First-principles data

Ga–As bond oxidation in Ga(OH)2(H2O)-AsH2 (GaAs cluster model) by aqueous H2O2, no further explicit waters, etchant at 1 mol/L, multistep oxidation by r2SCAN-D4/SMD//B3LYP-D4 (remark: this method missed its lab check; B3LYP-D4 and ωB97M-V disagree, so the saddle may be misplaced; the metal has fewer neighbors than in many solids, so may react far more easily than its film; the metal may hold too few waters; ωB97M-V's barriers on metals are below measured ones) → ΔG‡(25 °C, largest rise from reactants or any earlier minimum) 65.5 kJ mol⁻¹, log10(k_Eyring/s⁻¹) per bond at 25 °C with 1 mol/L etchant 1.3
aqueous cleavage of the Zn-O bond of Zn(OH)(H2O)2-OZn(OH)(H2O)2 (a cluster model of an oxide of In, Ga, Zn or Sn, such as IGZO or ITO) by Cl⁻, 3 further explicit waters, etchant at 1 mol/L, a path on which the metal first binds the new group by LC-ωPBE-D3(BJ)/SMD//B3LYP-D4 (remark: this method missed its lab check; the metal has fewer neighbors than in many solids, so may react far more easily than its film; the metal may hold too few waters; ωB97M-V's barriers on metals are below measured ones; forms with a further bridge, which can be much lower, were left out) → ΔG‡(25 °C, largest rise from reactants or any earlier minimum) 42.7 kJ mol⁻¹, log10(k_Eyring/s⁻¹) per bond at 25 °C with 1 mol/L etchant 5.3
aqueous cleavage of the Si-N bond of Si(OSi(OH)3)(OH)2-NHSiH3 (a cluster model of nitride with silica on it) by HF2⁻, 3 further explicit waters, etchant at 1 mol/L, associative path by r2SCAN-D4/SMD//B3LYP-D4 (remark: this method missed its lab check; ωB97M-V's Si-N barriers are far below those from measured etch rates) → ΔG‡(25 °C, largest rise from reactants or any earlier minimum) 38.5 kJ mol⁻¹, log10(k_Eyring/s⁻¹) per bond at 25 °C with 1 mol/L etchant 6.0
aqueous cleavage of the Si-O bond of Si(C2H5)(OH)2-OSiH3 (a cluster model of a low-k film or a silane's monolayer) by HF2⁻, 3 further explicit waters, etchant at 1 mol/L, associative path by r2SCAN-D4/SMD//B3LYP-D4 (remark: this method missed its lab check; a lower path may exist) → ΔG‡(25 °C, largest rise from reactants or any earlier minimum) 56.3 kJ mol⁻¹, log10(k_Eyring/s⁻¹) per bond at 25 °C with 1 mol/L etchant 2.9